First-principles data

surface-fluorinated α-Al2O3(0001), 10.2 F nm⁻², reaction Al(CH3)* + F* + CH4(g) → Al(CH3)2* + HF(g) at a top Al atom (originally bonded to 3 F and 3 O), in a rebuilt form of the surface, 1.37 nm² cell
functional: rev-vdW-DF2//r2SCAN+rVV10
remark: not checked against measurements; a state may be metastable; the starting site has a lower form; the surface has many rebuilt forms, and lower ones may exist
reaction energy of the ligand's uptake: 3.06 eV

amorphous HfO2 with 6.7 F per nm², reaction Hf* + pyridine(g) → Hf(py)* (py = pyridine) at a top Hf atom (originally bonded to 5 F and 1 O), 1.19 nm² cell
functional: RPBE//r2SCAN+rVV10
remark: not checked against measurements; a state may be metastable; one patch of a glass that a learned potential made; the surface is metastable, as it has a lower form
reaction energy of the ligand's uptake: -0.10 eV